First-principles data

Compound; Space group; System; Method; Remark; Result
rhombohedral Zr9In4C6 (0001) surface; R-3m, no. 166; -; RPBE; -; ΔE_ads(CO) at the RPBE level 0.19 eV
monoclinic Ta6Au3N2 (001) surface; C2/m, no. 12; slab: large; RPBE; -; ΔE_ads(CO) at the RPBE level -0.29 eV
monoclinic Au6AlS2 (001) surface; P2_1/m, no. 11; -; RPBE; -; "ΔE_ads(CO) at the RPBE level 0.00 eV; ΔE_ads(COOH) at the RPBE level -0.71 eV; E_ads(CO) − E_ads(COOH) (RPBE) 0.71 eV"
tetragonal NaPt2Al (001) surface; P4/mmm, no. 123; slab: large; RPBE; -; ΔE_ads(CO) at the RPBE level -0.65 eV
tetragonal NbZn2Al (112) surface; P4_2/mmc, no. 131; -; RPBE; -; ΔE_ads(CO) at the RPBE level -1.93 eV
monoclinic Cu6Sn5 (112) surface; C2/c, no. 15; -; RPBE; -; "ΔE_ads(CO) at the RPBE level -0.46 eV; ΔE_ads(COOH) at the RPBE level -0.06 eV; E_ads(CO) − E_ads(COOH) (RPBE) -0.40 eV"
cubic ZnHf4S8 (100) surface; F-43m, no. 216; -; RPBE; -; ΔE_ads(CO) at the RPBE level -0.35 eV
orthorhombic HfPtGe (210) surface; Pnma, no. 62; slab: large; RPBE; -; ΔE_ads(CO) at the RPBE level -1.01 eV
rhombohedral Cu3AsTe3Se (0001) surface; R3m, no. 160; -; RPBE; -; ΔE_ads(CO) at the RPBE level -0.52 eV
monoclinic Ti2Ir3Ga (310) surface; C2/m, no. 12; -; RPBE; -; ΔE_ads(CO) at the RPBE level -1.45 eV
orthorhombic ZnAlCrS4 (110) surface; Imma, no. 74; slab: large; RPBE; -; ΔE_ads(CO) at the RPBE level -0.54 eV
cubic LiNiAu6 (111) surface; Fm-3m, no. 225; -; RPBE; -; ΔE_ads(CO) at the RPBE level -1.23 eV
cubic LaPd6ThS8 (211) surface; Pm-3, no. 200; -; RPBE; -; ΔE_ads(CO) at the RPBE level -0.83 eV
monoclinic Cu2Te3 (001) surface; C2/m, no. 12; -; RPBE; -; "ΔE_ads(CO) at the RPBE level -0.01 eV; ΔE_ads(COOH) at the RPBE level 0.26 eV; E_ads(CO) − E_ads(COOH) (RPBE) -0.27 eV"
tetragonal Ru4Zn2Si3 (001) surface; I4/mmm, no. 139; slab: large; RPBE; -; ΔE_ads(CO) at the RPBE level -0.19 eV
trigonal Ru2PtSn6; P-3m1, no. 164; -; RPBE; −1.46 eV on another face; ΔE_ads(CO) at the RPBE level -1.69 eV
hexagonal PtIn (11-20) surface; P6_3/mmc, no. 194; -; RPBE; -; ΔE_ads(CO) at the RPBE level -0.99 eV
InBi; P4/nmm; (001) surface; RPBE; -; "ΔE_ads(CO) at the RPBE level -0.01 eV; ΔE_ads(COOH) at the RPBE level 0.66 eV; E_ads(CO) − E_ads(COOH) (RPBE) -0.67 eV"
tetragonal GaSn2Bi (001) surface; I-42d, no. 122; -; RPBE; relaxed again to a volume 10% larger than its try's; "ΔE_ads(CO) at the RPBE level -0.18 eV; ΔE_ads(COOH) at the RPBE level -0.07 eV; E_ads(CO) − E_ads(COOH) (RPBE) -0.11 eV"
monoclinic SnIr2Te2S (001) surface; P2_1, no. 4; -; RPBE; -; "ΔE_ads(CO) at the RPBE level -1.82 eV; ΔE_ads(H2O) at the RPBE level -0.35 eV; E_ads(CO) − E_ads(H2O) (RPBE) -1.47 eV"
monoclinic Pd7B4 (100) surface; P2_1/c, no. 14; slab: large; RPBE; -; ΔE_ads(CO) at the RPBE level -0.95 eV
hexagonal Li3Hf9N11 (0001) surface; P6_3mc, no. 186; -; RPBE; -; ΔE_ads(CO) at the RPBE level -0.38 eV
hexagonal Pd3Pt3SnSi2 (11-21) surface; P-6, no. 174; -; RPBE; -; ΔE_ads(CO) at the RPBE level -1.30 eV
Pd5Al4Sn2; P-3m1; (0001) surface, slab: large; RPBE; -; ΔE_ads(CO) at the RPBE level -0.01 eV
Ni4H3; I4/mmm; (112) surface; RPBE; -; ΔE_ads(CO) at the RPBE level -1.39 eV
monoclinic Bi4As3Se (100) surface; Pm, no. 6; -; RPBE; relaxed again to a volume 9% larger than its try's; ΔE_ads(CO) at the RPBE level -0.01 eV
rhombohedral Ta9Au2 (0001) surface; R-3m, no. 166; -; RPBE; -; ΔE_ads(CO) at the RPBE level -2.06 eV
TiRh3Al2; P4/nmm; (001) surface; RPBE; -; ΔE_ads(CO) at the RPBE level -0.78 eV
cubic Nb3WC4 (100) surface; Pm-3m, no. 221; -; RPBE; -; ΔE_ads(CO) at the RPBE level -1.05 eV
cubic CuHf4S8 (100) surface; F-43m, no. 216; -; RPBE; -; ΔE_ads(CO) at the RPBE level -0.44 eV
trigonal TiNb2S6 (0001) surface; P3m1, no. 156; -; RPBE; -; "ΔE_ads(CO) at the RPBE level -0.03 eV; ΔE_ads(COOH) at the RPBE level -0.06 eV; E_ads(CO) − E_ads(COOH) (RPBE) 0.03 eV"
rhombohedral Ti2TaGe2C2 (0001) surface; R-3m, no. 166; slab: large; RPBE; -; ΔE_ads(CO) at the RPBE level -0.13 eV